First-principles data

Formula; Space group; Method; Net moment [μB/atom]
triclinic Li2CaRuCl8; P-1; r2SCAN+rVV10; 0.00
monoclinic PuBr2Cl6; C2/c; r2SCAN+rVV10; 0.44
rhombohedral TaW2Fe9; R-3m; r2SCAN; 1.72
rhombohedral CoNi2Pd; R3m; r2SCAN; 0.93
CoRuAs4; P2/m; r2SCAN; 0.00
monoclinic La2CrN3; C2/c; r2SCAN; 0.00
monoclinic BaCoPuO5; C2/c; r2SCAN+U; 0.62
Li3CeBi2; P-3m1; r2SCAN; 0.00
Cs2CdCrBr6; I4/mmm; r2SCAN+U+rVV10; 0.40
tetragonal Li2PuF8; I4/mmm; r2SCAN+U; 0.18
cubic ScFe4Sb12; Im-3; r2SCAN; 0.00
tetragonal Mn2GeSe4; I-42m; r2SCAN+rVV10; 0.00
tetragonal FePd5P; P4/mmm; r2SCAN; 0.00
trigonal Eu2SF2; P-3m1; r2SCAN; 2.80
CuMg2O3; C2/m; r2SCAN; 0.00
cubic Nb6FeCo; Pm-3; r2SCAN; 0.00
rhombohedral Ti6GaC; R-3; r2SCAN; 0.13
triclinic Li2PbPuCl8; P-1; r2SCAN+rVV10; 0.33
tetragonal ScPd4Zn5; P4/mmm; r2SCAN; 0.00
NiPt2F8; C2/m; r2SCAN+U; 0.00
orthorhombic SrNi2GeN; Cmcm; r2SCAN; 0.21
triclinic SrIn2UBr8; P-1; r2SCAN+U; 0.17
Ti4CoZn3; P4/mmm; r2SCAN; 0.00
monoclinic Rb2PuO2Br4; C2/m; r2SCAN+rVV10; 0.22
tetragonal Cr2Pd9Au; P4/mmm; r2SCAN; 0.00
orthorhombic Mn3GeO4; Pmn21; r2SCAN+U; 0.00
Eu4As2O; I4/mmm; r2SCAN+rVV10; 4.00
hexagonal Sc7Ni3; P63mc; r2SCAN; 0.26
monoclinic Ba5Zn; C2/m; r2SCAN; 0.08
V6CrSi; Amm2; r2SCAN; 0.00
Mg6CoO8; Fm-3m; r2SCAN+U; 0.00
monoclinic CoTi4Se8; C2/m; r2SCAN; 0.11